First-principles data

| compound | space group | system | theory | remark | result |
|---|---|---|---|---|---|
| wurtzite aluminium nitride | - | As incorporated on the N sublattice (AsN), defect conc. 1E20/cm3, q = +2, 2 unpaired e⁻, excl. free-carrier scattering | HSE06 (partly with r²SCAN force constants) + T-matrix and Boltzmann transport | the same calculation in r2SCAN missed its lab check on dopants that give free carriers; the defect's scattering is probably a little low; leaves out scattering by the defect's spin or reorientation; rough, as its electronic state depends on the k-points | in-plane (⊥ c) lattice thermal conductivity at room temperature 76.3 W m-1 K-1; κph(300 K) along c 90.7 W m-1 K-1 |
| zincblende carborundum | - | vanadium incorporated on the Si sublattice, q = +1, defect density 1×10²⁰ cm⁻³, without phonon-carrier scattering | PBEsol (partly with r²SCAN force constants) + T-matrix and Boltzmann transport | the same calculation in r2SCAN missed its lab check on dopants that give free carriers; the defect's scattering is probably a little low; may not be converged in the phonon mesh; from a small supercell, whose images affect the defect strongly | lattice thermal conductivity (T = 300 K, boundary mean free path Λb = 20 nm) 30.2 W m-1 K-1; lattice thermal conductivity (T = 300 K, boundary mean free path Λb = 100 nm) 68.7 W m-1 K-1; lattice thermal conductivity (T = 300 K, boundary mean free path Λb = 1000 nm) 133 W m-1 K-1 |
| bixbyite diindium trioxide | - | Al incorporated on the In sublattice (AlIn), In(S6) site, q = +2, without phonon-carrier scattering | r²SCAN + T-matrix and Boltzmann transport | this method missed its lab check on dopants that give free carriers; the defect's scattering is probably a little low | κL at room temperature with 1 × 10¹⁷ defects/cm³ 13.4 W m-1 K-1; phonon thermal conductivity at room temperature and a defect density of 1 × 10¹⁸ cm⁻³ 13.4 W m-1 K-1; kL (300 K, defect conc. 1e19 cm⁻³) 12.8 W m-1 K-1; lattice thermal conductivity κL (300 K, 1e20 defects/cm³) 9.74 W m-1 K-1 |
| wurtzite gallium mononitride | P63mc | Sb incorporated on the Ga sublattice (SbGa), neutral charge state, defect density 1×10²⁰ cm⁻³ | HSE06 (partly with r²SCAN force constants) + T-matrix and Boltzmann transport | the same calculation in r2SCAN missed its lab check | in-plane (⊥ c) lattice thermal conductivity at room temperature 94.1 W m-1 K-1; κph(300 K) along c 87.1 W m-1 K-1 |
| alpha-Al2O3 | R-3c | vacancy on O's site, neutral, 1e20 defects/cm³ | r²SCAN + T-matrix and Boltzmann transport | this method missed its lab check; a lower structure may have been missed; this charge state may not be the stable one | in-plane (⊥ c) lattice thermal conductivity at room temperature 34.9 W m-1 K-1; κph(300 K) along c 36.4 W m-1 K-1 |
| BN (boron nitride) | F-43m | Mo incorporated on the B sublattice (MoB), defect conc. 1E20/cm3, q = +1, 2 unpaired e⁻, excl. free-carrier scattering | HSE06 (partly with r²SCAN force constants) + T-matrix and Boltzmann transport | the same calculation in r2SCAN missed its lab check on dopants that give free carriers; leaves out scattering by the defect's spin or reorientation; from a small supercell, whose images affect the defect strongly | lattice thermal conductivity κL at room temperature in the mass-only approximation for defect scattering 358 W m-1 K-1 |
| zincblende Ge0.5Si0.5 | F-43m | Br incorporated on the Ge sublattice (BrGe), modeled as ordered, q = +1 defects at 1E20/cm³, no phonon scattering by electrons or holes | PBEsol (partly with r²SCAN force constants) + T-matrix and Boltzmann transport | the same calculation in r2SCAN missed its lab check on dopants that give free carriers; rough, as its electronic state depends on the k-points; the real, disordered material conducts heat much less well | lattice thermal conductivity κL at room temperature in the mass-only approximation for defect scattering 107 W m-1 K-1; LTC at room temperature with the defect modelled solely by changes in interatomic force constants 33.8 W m-1 K-1 |
| α-gallium sesquioxide | R-3c | In incorporated on the Ga sublattice (InGa), isotropic average, with 1e20 neutral defects per cm³ | r²SCAN + T-matrix and Boltzmann transport | this method missed its lab check | lattice thermal conductivity (T = 300 K, boundary mean free path Λb = 20 nm) 5.75 W m-1 K-1; lattice thermal conductivity (T = 300 K, boundary mean free path Λb = 100 nm) 8.83 W m-1 K-1; lattice thermal conductivity (T = 300 K, boundary mean free path Λb = 1000 nm) 13.0 W m-1 K-1 |